HfO2(001) (monoclinic, clean surface), surface Hf atom (bonded to 6 O; 0.8 Å below the adsorbate-free surface's top heavy atom) beside intact adsorbed SiMe2(NMe2)2, adsorption density 0.95 nm⁻² | r2SCAN ΔSCF on r2SCAN+rVV10 geometries (remark: its lab check passed, but had no case like this; the surface is metastable, as it has a lower form; its calibration, in a metal, may not carry over; a bond of the surface opens; less sure for a transition metal in a compound) | binding energy E_b of the hafnium 4f7/2 level with respect to the vacuum level of the surface without adsorbates (calibrated to one measured line): 21.84 eV